Simulation summary

Calculations on LuAgCu3In3Si4S16 [P-4] with r2SCAN yield a formation energy of -0.8 eV per atom.
Calculations on tetragonal MnAl2SnN4 [I-4, No. 82] with r2SCAN yield a formation energy of -0.9 eV per atom.
Calculations on cubic Fe3CoN [Pm-3m, No. 221] with r2SCAN yield a formation energy of 0.0 eV per atom.
With r2SCAN, we obtain for triclinic La16O23(O2) [P1, No. 1] a formation energy of -3.6 eV per atom.
With r2SCAN, we obtain for cubic Li3Mn3O8 [P4332, No. 212] a formation energy of -2.1 eV per atom.
With r2SCAN+D4, we obtain for trigonal Pt5Bi2Sb4 [P-3m1, No. 164] a formation energy of -0.4 eV per atom.
Calculations on trigonal Ru2Ir2Cu [P-3m1, No. 164] with r2SCAN yield a formation energy of 0.0 eV per atom.
Calculations on triclinic Gd7Cu16ZnO32 [P1, No. 1] with r2SCAN+U yield a formation energy of -1.7 eV per atom.